DFT results

Q: What does HSE06 give for a (100) film of Rb3NiO2 (about 9 Å thick, with Cs for the outermost Rb)?
A: The total magnetic moment per atom is 0.2 Bohr magnetons per atom.

Task: estimate the r2SCAN result for a (100)-cut slab of chromium phosphide (thickness ~9 Å, V replacing the outermost Cr atoms) (remark: doubtful).
Answer: total magnetic moment per atom 0.4 Bohr magnetons per atom

Q: What does PBEsol give for the (11-20) surface of PdNi5 [P-3m1] (7.6 Å film)?
A: The total magnetic moment per atom is 0.6 Bohr magnetons per atom.

Task: estimate the vdW-DF-cx result for the (001) surface of SrRuPb2O6 [P21/c] (16.6 Å film).
Answer: total magnetic moment per atom 0.1 Bohr magnetons per atom

Task: estimate the PBEsol+SOC result for FeTlBr3 [#62].
Answer: total magnetic moment per atom 0.8 Bohr magnetons per atom

Task: estimate the PBEsol result for ScMn3S4 [Pm-3m] (remark: not the ground state).
Answer: total magnetic moment per atom 1.6 Bohr magnetons per atom

Task: estimate the HISS result for Co4MnGe6 [#121].
Answer: total magnetic moment per atom 0.5 Bohr magnetons per atom

Task: estimate the PBEsol result for the MnK2Cl4Br2 (101) surface [#139] (film 17.0 angstroms in thickness).
Answer: total magnetic moment per atom 0.3 Bohr magnetons per atom